Calculated properties

[PBE] Ru2SmSi2 (I4/mmm): compression modulus = 143 GPa
[r²SCAN] Be3AgCuMg (R3m): compression modulus = 115 GPa
[r²SCAN+rVV10] SnPb4Te5 (R-3m): compression modulus = 45 GPa
[r²SCAN] NaLiPtZn (F-43m): compression modulus = 69 GPa